{"compound": "cobalt iron selenide (Co3FeSe4)", "space_group": "Cm", "method": "r2SCAN meta-GGA", "calculated E_CBM − E_VBM in the gapped spin channel [eV]": 0.59}
{"compound": "yttrium gold telluride (Y6AuTe2)", "space_group": "P-62m", "method": "r2SCAN+rVV10", "unscreened plasma frequency [eV]": 2.32, "rms Fermi velocity ⟨v_F²⟩^(1/2) [×10⁵ m/s]": 2.43, "ρ0 × λ [×10⁻¹⁶ Ω m²]": 24.6, "smallest principal plasma frequency [eV]": 1.36, "maximum Drude plasma frequency [eV]": 3.52, "product of resistivity and electron mean free path along the most favourable axis [×10⁻¹⁶ Ω m²]": 11.0}